Simulation summary

Task: estimate the DFT-r2SCAN result for an In atom (bonded to 5 O at 2.08 to 2.18 Å) in a-InGaZnO$_4$ model prepared by cooling at 270 K/ps (quenched structure 4, no defects) (remark: such values missed their lab check, which had only other elements; a learned potential made the glass).
Answer: ¹¹⁵In C_Q 225 MHz and EFG asymmetry parameter η 0.78